monoclinic Cd1 O4 Zn1 (No. 14) by PBEsol => low-frequency dielectric constant 11
monoclinic Cd1 Te5 (No. 10) by HSE06 => D(E) averaged from about 0.4 eV below to about 0.4 eV above E_F 0.348 states/eV per atom
cubic Ba2 K1 O6 Re1 (No. 225) by MACE-MPA-0+D3(BJ) (machine-learned potential) => V/N 16 Å3/atom
Pb4SeTe3 (P4/mmm) by rSCAN => heat of formation -0.5 eV atom⁻¹
Cd3MgSeTe3 (Pmm2) by r²SCAN => calculated density 5.151 g/cm3, average distance from each atom to its closest neighbor 2.730 Å, length of lattice vector a 4.553 Å, unit-cell edge length b 9.099 Å, lattice parameter c 6.407 Å, average Mg-site bond length (4 nearest neighbors) 2.783 Å
SrAs3 (C2/m), on the lattice of BaAs3 by PBEsol => lowest zone-center optical phonon frequency (negative if imaginary) 44.42 cm^-1
tetragonal Cd1 O5 Zn4 (No. 139) by LDA => computed band gap 0.0 eV
TaV2W2Mo (Amm2) by r2SCAN+SOC => V/N 15 Å3/atom
cubic Li3 O4 Rb5 (No. 215) by MACE-MPA-0 (machine-learned potential) => largest normal-mode wavenumber at the simulation cell's Brillouin-zone center 348.4 cm^-1
trigonal Cd3 Hg1 Mg2 Te6 (No. 156) by r²SCAN => heat of formation -0.7 eV atom⁻¹
hexagonal Ag3 Ga1 (No. 187) by rSCAN => D(E) averaged from about 0.2 eV below to about 0.2 eV above E_F 0.245 states/eV per atom, average band velocity magnitude at E_F 10.70 10⁵ m/s
orthorhombic Ge1 O4 Sn1 (No. 47) by HSE06 => heat of formation -1.6 eV atom⁻¹